Calculations on Ru₂GaAl [P4/mmm] with PET-OMAD-S (machine-learned potential) yield an elastic constant C44 of 117.9 GPa, a Poisson's ratio (Hill average) of 0.301, a longitudinal speed of sound in a polycrystal of 5.966 km/s, a transverse speed of sound in a polycrystal of 3.184 km/s and an elastic Debye temperature of 447.5 K. Calculations on chalcopyrite Ga₂PAs with PBEsol yield an elastic constant C44 of 61.16 GPa, a Poisson's ratio (Hill average) of 0.241, a Vickers hardness (empirical estimate) of 7.256 GPa, a longitudinal speed of sound in a polycrystal of 5.433 km/s, a transverse speed of sound in a polycrystal of 3.172 km/s and an elastic Debye temperature of 377.7 K. With SevenNet-l3i5 (machine-learned potential), we obtain for Cu₂GaBi [P-6m2] an elastic constant C44 of 22.65 GPa and a Poisson's ratio (Hill average) of 0.431. With MACE-MPA-0 (machine-learned potential), we obtain for SnSi₂Ge₃ [P3m1] an elastic constant C44 of 27.07 GPa. Calculations on Al₈As₃PBi₄ [R3m] with PET-MAD-S 1.6 (machine-learned potential) yield an elastic constant C44 of 27.92 GPa, a highest zone-centre vibration of the computed cell of 383.4 cm⁻¹ and an energy of mixing from Al2AsBi and Al2PBi in the R3m structure of 1.191 meV/atom. With PET-OMat-S (machine-learned potential), we obtain for Ni₂MnFe [P4/mmm] an elastic constant C44 of 105.4 GPa, a Poisson's ratio (Hill average) of 0.247, a longitudinal speed of sound in a polycrystal of 4.333 km/s, a transverse speed of sound in a polycrystal of 2.510 km/s and an elastic Debye temperature of 365.9 K. Calculations on Si3Ge2Sn [P3m1] with PET-OMat-S (machine-learned potential) yield an elastic constant C44 of 38.75 GPa, a Poisson's ratio (Hill average) of 0.222, a Vickers hardness (empirical estimate) of 6.466 GPa, a longitudinal speed of sound in a polycrystal of 5.451 km/s, a transverse speed of sound in a polycrystal of 3.257 km/s and an elastic Debye temperature of 372.7 K. With PET-OMat-S (machine-learned potential), we obtain for WMoN₂ [P3m1] an elastic constant C44 of 43.37 GPa. Calculations on Ge4SnSiN8 [R3m] with PET-OMat-S (machine-learned potential) yield an elastic constant C44 of 140.7 GPa, a highest zone-centre vibration of the computed cell of 788.4 cm⁻¹, an energy of mixing from Ge2SiN4 and Ge2SnN4 in the R3m structure of 53.28 meV/atom, a Poisson's ratio (Hill average) of 0.204, a Vickers hardness (empirical estimate) of 23.21 GPa and a longitudinal speed of sound in a polycrystal of 8.155 km/s. With MACE-MPA-0 (machine-learned potential), we obtain for Fe₄Ni [I4/m] an elastic constant C44 of 119.8 GPa, a Poisson's ratio (Hill average) of 0.318, a longitudinal speed of sound in a polycrystal of 5.980 km/s, a transverse speed of sound in a polycrystal of 3.088 km/s and an elastic Debye temperature of 452.5 K. With SevenNet-0 (machine-learned potential), we obtain for NaLiTaNbO₆ [R3] an elastic constant C44 of 41.12 GPa, a highest zone-centre vibration of the computed cell of 888.5 cm⁻¹, an energy of mixing from NaLiNb2O6 and NaLiTa2O6 in the R3 structure of 1.882 meV/atom, a Poisson's ratio (Hill average) of 0.272, a longitudinal speed of sound in a polycrystal of 5.314 km/s and a transverse speed of sound in a polycrystal of 2.976 km/s. With PBEsol, we obtain for In3Ga2P3As2 [R3m] an elastic constant C44 of 30.23 GPa, a Poisson's ratio (Hill average) of 0.280, a Vickers hardness (empirical estimate) of 5.173 GPa, a longitudinal speed of sound in a polycrystal of 4.750 km/s, a transverse speed of sound in a polycrystal of 2.627 km/s and an elastic Debye temperature of 300.8 K. With r2SCAN, we obtain for anatase TiO₂ an elastic constant C44 of 50.34 GPa, a Poisson's ratio (Hill average) of 0.359, a longitudinal speed of sound in a polycrystal of 8.527 km/s, a transverse speed of sound in a polycrystal of 3.997 km/s and an elastic Debye temperature of 595.2 K. In experiments on TiO2 (P42/mnm), the Poisson's ratio is 0.28 (296 K, purity 99.6%, sample density 4.01 g/cm3). In experiments on TiO2 (phase not stated), the Debye temperature is 782 K. In experiments on TiO2 (rutile, P42/mnm), the longitudinal speed of sound is 9.21 km/s and the transverse speed of sound is 5.14 km/s (polycrystal). Calculations on Ga₂AlPAs₂ [P3m1] with PET-OMAD-S+D3(BJ) (machine-learned potential) yield an elastic constant C44 of 33.68 GPa. With MACE-MPA-0 (machine-learned potential), we obtain for Au₂CuSn₃ [P-6m2] an elastic constant C44 of 20.00 GPa, a Poisson's ratio (Hill average) of 0.391, a longitudinal speed of sound in a polycrystal of 3.033 km/s, a transverse speed of sound in a polycrystal of 1.285 km/s and an elastic Debye temperature of 153.5 K. Calculations on AuCuSn₂ [P-3m1] with PET-OMat-S (machine-learned potential) yield an elastic constant C44 of 32.04 GPa. Calculations on WSiC₂ [P3m1] with PET-OMat-S (machine-learned potential) yield an elastic constant C44 of 58.07 GPa and a Poisson's ratio (Hill average) of 0.324. Calculations on Cd₂Zn₃S₄Te [R3m] with PET-OMat-S (machine-learned potential) yield an elastic constant C44 of 18.25 GPa, a Poisson's ratio (Hill average) of 0.328, a longitudinal speed of sound in a polycrystal of 4.178 km/s, a transverse speed of sound in a polycrystal of 2.114 km/s and an elastic Debye temperature of 244.1 K. Calculations on HfZrGe₂O₈ [I-4] with MACE-MPA-0+D3(BJ) (machine-learned potential) yield an elastic constant C44 of 77.63 GPa and a Poisson's ratio (Hill average) of 0.312. With MACE-MPA-0 (machine-learned potential), we obtain for ScTaO4 [I41md] an elastic constant C44 of 89.75 GPa, a highest zone-centre vibration of the computed cell of 800.8 cm⁻¹, a Poisson's ratio (Hill average) of 0.303, a longitudinal speed of sound in a polycrystal of 6.848 km/s, a transverse speed of sound in a polycrystal of 3.643 km/s and an elastic Debye temperature of 526.2 K. Calculations on anatase-type ZrO₂ with rigid-ion Morse (force field) yield an elastic constant C44 of 32.30 GPa, a Poisson's ratio (Hill average) of 0.346, a longitudinal speed of sound in a polycrystal of 7.829 km/s, a transverse speed of sound in a polycrystal of 3.801 km/s and an elastic Debye temperature of 524.5 K. When ZrO2 (phase not stated) is measured, the Poisson's ratio is 0.3 (ceramic), the longitudinal speed of sound is 7020 m/s, or 7.02 km/s (ceramic, sample density 5.70 g/cm3) and the transverse speed of sound is 3660 m/s, or 3.66 km/s (ceramic, sample density 5.70 g/cm3). With PET-MAD-S 1.6 (machine-learned potential), we obtain for Hf2Zr2C3N [R-3m] an elastic constant C44 of 166.8 GPa, a Poisson's ratio (Hill average) of 0.213, a longitudinal speed of sound in a polycrystal of 6.644 km/s, a transverse speed of sound in a polycrystal of 4.011 km/s and an elastic Debye temperature of 566.8 K. With Stillinger-Weber (force field), we obtain for Cd₄HgSSe₄ [R3m] an elastic constant C44 of 27.17 GPa, a Poisson's ratio (Hill average) of 0.269, a longitudinal speed of sound in a polycrystal of 3.937 km/s, a transverse speed of sound in a polycrystal of 2.214 km/s and an elastic Debye temperature of 243.9 K. Calculations on BaAl2P2 [P63/mmc] with MACE-MPA-0 (machine-learned potential) yield an elastic constant C44 of 47.69 GPa, a Poisson's ratio (Hill average) of 0.247, a longitudinal speed of sound in a polycrystal of 5.914 km/s, a transverse speed of sound in a polycrystal of 3.427 km/s and an elastic Debye temperature of 391.0 K.